Calculated properties

wurtzite magnesium selenide (space group P6_3mc, hexagonal) | HSE06 | computed Eg 3.69 eV; vs experimental value: MgSe (zincblende, F-43m): band gap 4.0 eV